Compound  Space group  System  measured  Method  Remark  Result
La2FeScO6  R-3, no. 148  -  -  LDA+U  not the ground state  total magnetic moment per atom 0.5 μB per atom
TaCrC2  P4/mmm  -  -  PBE  -  mean Fermi velocity ⟨vF⟩ 3.354 10⁵ m/s; DOS spin polarization near EF 44.47 %; GH 181.4 GPa; polycrystalline Young's modulus (Hill) 444.2 GPa; single-crystal elastic constant C11 531.8 GPa; single-crystal elastic constant C12 177.7 GPa
HfV2C3  C2/m, no. 12  on the lattice of HfTa2C3  -  LDA  -  density of electronic states g(E) within roughly 0.4 eV on either side of the Fermi level 0.583 states/eV per atom
K2Li8TaNbO10  P1  -0.8% biaxial strain in the (010) plane  -  LDA  doubtful  CBM effective mass 6.57 m_e
LaCoAl4  Pmma  -2.4% uniaxial strain along [001]  -  PBEsol  -  density of electronic states g(E) within roughly 0.4 eV on either side of the Fermi level 0.299 states/eV per atom; strain energy 4.928 meV atom⁻¹; tension-positive uniaxial stress -3.754 GPa
WMo3S2Se6  Cm  -1.5% biaxial strain in the (100) plane  -  r2SCAN+D3(BJ)  -  directionally averaged hole effective mass (harmonic mean) 1.035 m_e; strain energy 7.084 meV atom⁻¹; average in-plane stress (tensile positive) -3.874 GPa
Na3Sb  Pmm2  -  Na3Sb (hexagonal, P63/mmc): density = 2.67 g/cm³ (calculated density)  PBE  -  D_calc 2.739 g/cm^3; ⟨dNN⟩ 3.284 Å; cell length a 3.610 Å; b 5.432 Å; lattice parameter c 5.896 Å; avg. NN distance at the Na site (12 neighbors) 3.459 Å
CuO2  Fd-3m, no. 227  at 4 GPa  -  PBE  -  density of electronic states g(E) within roughly 0.4 eV on either side of the Fermi level 0.778 states/eV per atom; DOS spin polarization near EF 62.19 %; max. atomic spin moment ms 0.335 μB